DFT results

According to PET-OMat-S (machine-learned potential), hexagonal Co4 Dy1 Fe1 (P-6m2) has a ΔH<sub>f</sub> of -0.13 eV atom⁻¹.

According to r²SCAN, KBiTe2 (R-3m) has a ΔH<sub>f</sub> of -0.73 eV atom⁻¹.

According to r2SCAN+rVV10, trigonal Ge2 Sb1 Sc1 Te5 (P3m1) (remark: doubtful: it includes the strain energy of another functional's geometry) has a ΔH<sub>f</sub> of -0.44 eV atom⁻¹.

At the rev-vdW-DF2 level, Sb2PCl (P3m1) shows a ΔH<sub>f</sub> of -0.14 eV atom⁻¹.

At the r2SCAN+rVV10 level, rhombohedral O3 Se1 Sn2 (R-3m) (remark: doubtful: it includes the strain energy of another functional's geometry) shows a ΔH<sub>f</sub> of -1.38 eV atom⁻¹.

According to LDA, cubic ordered Si<sub>0.625</sub>Ge<sub>0.375</sub> (P-43m) has a ΔH<sub>f</sub> of 0.01 eV atom⁻¹.

At the LAK level, rhombohedral ordered Mg<sub>0.4</sub>Zn<sub>0.6</sub>Te (R3m) (remark: doubtful: it includes the strain energy of another functional's geometry) shows a ΔH<sub>f</sub> of -0.74 eV atom⁻¹.

At the r²SCAN level, orthorhombic Si4 Ta1 Ti1 (Pmma) (remark: doubtful: it includes the strain energy of another functional's geometry) shows a ΔH<sub>f</sub> of -0.39 eV atom⁻¹.

According to PBE, monoclinic ordered SnS<sub>0.25</sub>Se<sub>0.25</sub>Te<sub>0.5</sub> (P2/m) has a ΔH<sub>f</sub> of -0.34 eV atom⁻¹.

At the PBEsol level, Ta3Ru8Al (R3m) shows a ΔH<sub>f</sub> of 0.00 eV atom⁻¹.

According to vdW-DF, orthorhombic ordered Ta<sub>0.5</sub>Nb<sub>0.5</sub>N (Pmma) (remark: doubtful: it includes the strain energy of another functional's geometry) has a ΔH<sub>f</sub> of -1.26 eV atom⁻¹.

According to PBE+D3, orthorhombic Al2 Ca1 In2 (Imm2) has a ΔH<sub>f</sub> of -0.18 eV atom⁻¹.